DFT results

GGA-PBEsol run on CdHgO2 in R-3m (remark: without LO-TO splitting) finished: highest phonon wavenumber at q = 0 (without LO–TO splitting) = 637 cm-1
r²SCAN run on PdNi2AgCu2 in Cmmm finished: mean density of states in a window of roughly ±0.2 eV centred on E_F = 0.793 states/eV per atom, spin polarization near E_F = -65.72 %, largest single-site spin moment (m_max) = 0.547 Bohr magnetons